| formula | system | method | remark | G(products) − G(reactants) at 25 °C with each gas at 1 bar [eV] | G(products) − G(reactants) at 400 °C with each gas at 1 bar [eV] | G(products) − G(reactants) at 900 °C with each gas at 1 bar [eV] |
|---|---|---|---|---|---|---|
| amorphous SiO2 with one OH group per six Si atoms (Si36O75H6 model) | reaction Si-O + HF → Si-F + H-O of one molecule with one Si-O bond, scission of a representative 1.62 Å bond, with 4 O around the attacked silicon and 2 Si subtending 142° at the leaving oxygen | r²SCAN+rVV10 | this method missed its lab check on reaction energies; the glass is a bond-switching model | 0.33 | 0.89 | 1.61 |